Within HISS, low-density amorphous InGaZnO4 (5.24 g/cm³) with an O vacancy (168-atom model no. 5) (remark: a learned potential made the glass; not checked against measurements; the highest saddle's energy is only estimated; corrected for the glass's own relaxation) is found to have a percolation barrier for migration, referenced to the deepest site, charge +2 of 2.27 eV.